compound, space group, case, method, remark, result
asymmetric 46.8° grain boundary (1 -12 8)/(14 -3 2) (Σ19) in fcc Rh, -, -, r²SCAN, -, circumradius of the largest empty Delaunay sphere through the nuclei 2.11 Å
gas-phase dissociative electron attachment e⁻ + Pt(MeCp)Me → PtMe + MeCp⁻, -, -, r²SCAN-D4//ωB97X-D3(BJ), not checked against measurements; a ground state's spin is unsure, "E_th (thermochemical, 0 K) 1.08 eV"
"InGaZnO₄ (amorphous, low density, 5.53 g/cm³)", -, "Zn atom (bonded to 4 O and 1 H; to 5 O without the defect; 1.84 Å from the defect) at an O vacancy holding one H (charge -1; as H on metal; the missing O was bonded to 1 In, 1 Ga and 1 Zn; nearest metals Ga at 1.8 Å, Zn at 1.9 Å, In at 2.6 Å, Ga at 2.8 Å and Ga at 3.4 Å)", r²SCAN, "not checked against measurements; a learned potential made the glass; metals trap two of the electrons, and in HSE06 such forms are almost never as stable as charge +1; without the cell's charged background, about 0.2 eV higher per unit of positive charge; with the core hole its sign may differ", Zn 1s XPS binding energy shift (initial-state approximation) referenced to the mean of all Zn sites in the defect-free film 0.67 eV; initial-state Zn 1s core-level shift (CLS) from the same atom's binding energy in the pristine structure 0.93 eV
silicon carbodiimide nitride, "Aea2, orthorhombic", "B_N defect, Wyckoff 8b site, 1-fold coordinated by C, mean neighbour distance 1.21 Å", r²SCAN with HSE06 band edges, the host's gap may be too narrow, (+1/+2) double donor level above the valence band 1.24 eV; (+1/+2) double donor level below the conduction band 4.53 eV; (0/+1) donor level above the valence band 2.90 eV; donor ionization energy (0/+1) 2.87 eV; acceptor ionization energy (−1/0) 3.69 eV; (−1/0) acceptor level below the conduction band 2.08 eV
CoCl₂* → CoCl* + Cl* on Al/Co-terminated CoAl(110), -, -, optB88-vdW//rev-vdW-DF2, the same calculation in rev-vdW-DF2 missed its lab check; it probably has a faster way to split; no saddle was found on the path, energy of the highest point on the proposed path relative to the adsorbed reactant 0.02 eV; energy of the highest point on the proposed path relative to the gas-phase reactant -2.92 eV
"silanol-terminated SiO₂ (α-cristobalite, (101) face) with 4.9 single ≡Si–OH sites per nm²", -, "N atom (in C6H20GeHfN3O3; bonded to 2 C and Hf; one of 3 alike) of the adsorbed product of the step Ge-O-H* + Hf(NMe2)4 → Ge-O-Hf(NMe2)3* + HNMe2 (earlier: GeCl4 binds at O-H and loses Cl as HCl, then H2O replaces the grafted group's Cl with OH, releasing HCl (three times)), θ = 0.61 nm⁻²", r²SCAN ΔSCF on r²SCAN+rVV10 geometries, not checked against measurements; the product may have lower forms, N 1s core-level shift with respect to N bound to 2 C and Hf in gas-phase Hf(NMe2)4 -0.06 eV; initial-state contribution to ΔCEBE(N 1s) w.r.t. N bonded to 2 C and Hf in an isolated Hf(NMe2)4 molecule 0.45 eV; final-state contribution to the N 1s binding energy shift relative to N bonded to 2 C and Hf in gas-phase Hf(NMe2)4 -0.51 eV
anatase TiO2, -, "(101) film at -3% biaxial strain, space group C2/m", r²SCAN+rVV10, not checked against measurements, fractional contribution of oxygen to the valence band edge 0.97; Ti-projected weight of the conduction band edge 0.97
substitutional vanadium at the Mo site with an adjacent H adatom in free-standing monolayer 2H-MoTe₂, -, -, r²SCAN+rVV10, "the same atoms are lower as another defect; a lower bound, as the guest's own compounds aren't counted; not checked against measurements", "formation energy E_f (q = 0, Mo-rich, μ_V from bcc V, μ_H from H₂ gas) 0.59 eV; formation energy E_f (q = 0, Te-rich, μ_V from bcc V, μ_H from H₂ gas) -0.07 eV"
"splitting of surface-bound SiBrI into surface-bound SiI and one bromine adatom on the silicon/titanium-terminated (131) face of C54 TiSi₂ (a-axis shortest, c-axis longest)", -, -, harmonic transition-state theory on RPBE//rev-vdW-DF2, "the surface itself rearranges; a lower minimum than the products' lies just after the saddle; the barrier may be far too high, as the path may not begin at the reactant's lowest pose; the saddle is mainly another motion than the bond's breaking", "log10(k_rev/s⁻¹) at 300 °C, per site at unit coverages 7.5"
CH₂CCH* fragmentation step giving CH₂C* + CH* on an Cu(111) slab, -, -, harmonic transition-state theory on r²SCAN+rVV10//rev-vdW-DF2, the same calculation in rev-vdW-DF2 missed its lab check on barriers, "log₁₀ of the forward rate constant k_f (s⁻¹) at 200 °C -4.8; log₁₀ of the forward rate constant k_f (s⁻¹) at 300 °C -1.8; log₁₀ of the forward rate constant k_f (s⁻¹) at 400 °C 0.3; log10(k_rev/s⁻¹) at 300 °C, per site at unit coverages 9.6"
gas-phase reaction Zr(NMe2)3(NEt2) → Zr(NMe2)3 + NEt2, -, -, ωB97M(2)//PBE0-D3(BJ), not checked against measurements, bond dissociation enthalpy (BDE) at 298 K 372.4 kJ mol⁻¹
LaPd₂As₂, "I4/mmm, tetragonal", r2SCAN lattice parameters and atomic positions, PBEsol + Boltzmann transport with a constant mean free path, the same calculation in r2SCAN missed its lab check, apparent carrier concentration from the magnitude of the mean Hall coefficient at 295 K 1.79 ×10²² cm⁻³; Hall mobility μ_H at 295 K per nanometer of mean free path 1.93 cm²/Vs
oxygen-vacancy–nitrogen complex near the interface of an amorphous Al₂O₃ film on amorphous InGa₃Zn₂O₈, -, "in the amorphous Al₂O₃, 5.2 Å away from interface 1", r²SCAN, one site in one model; a lower structure may be missing; not checked against measurements, "binding energy of N relative to a free N atom (positive if bound), charge state +2 before and after binding 2.30 eV; binding energy of N relative to a free N atom (positive if bound), Fermi level at the VBM of amorphous InGa₃Zn₂O₈ 2.97 eV; E_bind of N (isolated-atom reference, positive = stable against loss of the atom), E_F at mid-gap of amorphous InGa₃Zn₂O₈ 2.52 eV; binding energy of N relative to a free N atom (positive if bound), Fermi level at the CBM of amorphous InGa₃Zn₂O₈ 4.48 eV"
O at the coincidence interface of Ir(111) with bcc Ta(110), -, "one solute atom per 0.77 nm², matched at 6:5 surface cells, rotated by 19.5°, Ta strained by 0.8% and -1.3%", PBEsol, "not checked against measurements; an idealized interface, with no sites tried inside the Ta", "segregation energy at the most stable site, relative to a substitutional site in bulk Ir (negative = favorable segregation) -5.62 eV"
"amorphous multicomponent oxide with In, Ga and Zn cations in a mole ratio of 10:1:1", -, "In atom (bonded to 5 O at 2.09 to 2.26 Å), no defects, quench #2", HSE06 on r²SCAN geometries, "such values missed their lab check, which had only other elements; a learned potential made the glass", quadrupole coupling constant C_Q of ¹¹⁵In 352 MHz
"Zn and Ti co-doped wurtzite GaN (8.33% and 8.33% of cation sites, respectively)", -, "(0001) growth plane, 0% biaxial strain, one quasi-random Ga₄₀Zn₄Ti₄N₄₈ simulation cell, free of domain walls", PBEsol, not checked against measurements, elastic tensor component C11 320 GPa; elastic tensor component C12 131 GPa; elastic tensor component C13 101 GPa; elastic tensor component C33 338 GPa; elastic tensor component C44 82 GPa